DFT results

A (110) slab of Au₃CuHf₂ (about 7 Å thick, with Ag for the outermost Au) was studied in GGA-PBEsol, where its calculated energy gap equals 0.00 eV. Within HSE, rhombohedral Au₄CsRb₃(11-20) surface in R-3m, rhombohedral (11.5 Å film) is found to have a calculated energy gap of 1.27 eV. Within PBEsol+SOC, a (111) slab of CoPt₃ (about 11 Å thick) is found to have a calculated energy gap of 0.00 eV. The (110) surface of Sc2NiAl in P4/mmm (9.1 Å film) was studied in HSEsol, where its calculated energy gap equals 0.00 eV. Within GGA-PBEsol, a (100) film of Zn2Ge3O8 (about 10 Å thick (on the ordered crystal's own axes), with Cd for the outermost Zn) is found to have a calculated energy gap of 1.79 eV. Ge5Si in P21/m was studied in HSE, where its calculated energy gap equals 0.84 eV. Within AM05, tetragonal GaMo₂W in P4₂/mmc, tetragonal is found to have a calculated energy gap of 0.00 eV. tetragonal As₄CaCu₄F₄Pb₃ in I4mm, tetragonal was studied in HSE, where its calculated energy gap equals 0.00 eV. tetragonal Hf₂VZn(110) surface in P4/mmm, tetragonal (11.6 Å film) was studied in HSE, where its calculated energy gap equals 0.00 eV. Within HISS, a (100) slab of Ge₂IrLaMg (about 12 Å thick) is found to have a calculated energy gap of 0.00 eV. monoclinic Al₄Au₄SrY₃ in Pm, monoclinic was studied in v2-sregTM, where its calculated energy gap equals 0.00 eV. tetragonal NaRbS(100) surface in P4/nmm, tetragonal (4.7 Å film) was studied in HSE, where its calculated energy gap equals 2.19 eV. Within HISS, the (10-10) surface of Cs3ClBr2 in P-3m1 (8.7 Å film) is found to have a calculated energy gap of 4.59 eV. Within r2SCAN+SOC, rhombohedral CuGePSe(11-20) surface in R3m, rhombohedral (13.4 Å film) is found to have a calculated energy gap of 0.00 eV. rhombohedral BiCsSTe(11-20) surface in R3m, rhombohedral (13.0 Å film) was studied in GGA-PBEsol, where its calculated energy gap equals 1.52 eV. Within BEEF-vdW, monoclinic La₆S₂SbTe₃(010) surface in C2/m, monoclinic (13.0 Å film) is found to have a calculated energy gap of 0.00 eV. Within HSE, trigonal OSc₆Sn₂(0001) surface in P-3m1, trigonal (20.4 Å film) is found to have a calculated energy gap of 0.00 eV. Within LDA, rhombohedral Br₂CaHg in R-3m, rhombohedral (remark: doubtful: it relaxed to a cell whose proportions differ from the given one's by over 8%) is found to have a calculated energy gap of 2.65 eV. orthorhombic Ni₆Pt₅V(001) surface in Immm, orthorhombic (16.9 Å film) was studied in HSE, where its calculated energy gap equals 0.00 eV. Within GGA-PBEsol, FePd2Ni5 in I4/mmm is found to have a calculated energy gap of 0.00 eV. Nb3W2Mo2 in Fmmm was studied in GGA-PBEsol, where its calculated energy gap equals 0.00 eV. orthorhombic BaMg₂STe₂ in Imm2, orthorhombic was studied in HSE, where its calculated energy gap equals 1.74 eV. triclinic Hg₃Rb₂S₈Sn₂ in P-1, triclinic was studied in HSE (remark: doubtful: it relaxed to a cell whose proportions differ from the given one's by over 8%), where its calculated energy gap equals 2.75 eV. As measured, Hg3Rb2S8Sn2 (monoclinic) has a band gap of 2.4 eV. Within GGA-PBEsol, monoclinic Au₂Ge₂In₂Mg₃ in Cm, monoclinic is found to have a calculated energy gap of 0.00 eV. Within M06-SX, monoclinic KLi₂LuSb₂ in C2/m, monoclinic is found to have a calculated energy gap of 0.98 eV. Within GGA-PBEsol, the (100) surface of Cd2ZnS2Te in Imm2 (8.3 Å film) is found to have a calculated energy gap of 1.44 eV. orthorhombic Ca₂MgSe₃(100) surface in Immm, orthorhombic (6.1 Å film) was studied in LDA (remark: doubtful: the gap is so narrow that the bands may be crossed or inverted), where its calculated energy gap equals 0.14 eV. Within HSEsol, monoclinic Al₂GeLa₈(001) surface in C2/m, monoclinic (13.4 Å film) is found to have a calculated energy gap of 0.00 eV. tetragonal AlAu₅Zn₄ in P4/mmm, tetragonal was studied in HSE, where its calculated energy gap equals 0.00 eV. Within HSE, monoclinic CaO₈Ti₂W(100) surface in C2/m, monoclinic (3.5 Å film) is found to have a calculated energy gap of 1.75 eV. Within HSE, delta-Al₃Pd₂(10-10) surface (7.3 Å film) is found to have a calculated energy gap of 0.00 eV. tetragonal MoNbV₂(110) surface in P4/mmm, tetragonal (8.7 Å film) was studied in HSE, where its calculated energy gap equals 0.00 eV.